First-principles data

orthorhombic InAuO in Cmme was studied in DFT (PBE) (remark: doubtful), where its smallest first-neighbour distance of indium equals 2.401 Å and its d_max from In to its first coordination shell equals 2.401 Å.
InAl5P6 in Cm was studied in DFT (PBE), where its smallest first-neighbour distance of indium equals 2.519 Å and its d_max from In to its first coordination shell equals 2.553 Å.
Within DFT (PBEsol), Na5InGe2 in P21/m is found to have a smallest first-neighbour distance of indium of 2.523 Å and a d_max from In to its first coordination shell of 2.542 Å.
Within DFT (PBEsol), monoclinic In3GaAl2N6 in Cm is found to have a smallest first-neighbour distance of indium of 2.083 Å and a d_max from In to its first coordination shell of 2.202 Å.